DFT results

| formula | symmetry | case | functional | smallest-magnitude principal value of the ¹⁴N hyperfine tensor [MHz] | ¹⁴N A-tensor eigenvalue of intermediate magnitude [MHz] | largest-magnitude principal value of the ¹⁴N hyperfine tensor [MHz] | part of the ¹⁴N hyperfine constant a_iso due to core-electron spin polarization [MHz] |
|---|---|---|---|---|---|---|---|
| wurtzite gallium nitride | - | v_{Ga}-Al_{Ga} associate, charge -2, spin 1/2, about C1 symmetry, nucleus: N with 3 Ga at 1.92 to 1.93 Å, with the most spin | DFT-HSE06 | -0.68 | -0.74 | 116 | -39.5 |
| disilicon dinitride oxide | Cmc21, No. 36 | v_{Si}-O_{N} associate, charge -2, spin 1/2, about C1 symmetry, nucleus: N with 2 Si at 1.64 Å, 2.73 Å from the atom with the most spin | DFT-HSE06 | 27.9 | 28.3 | 55.3 | -8.50 |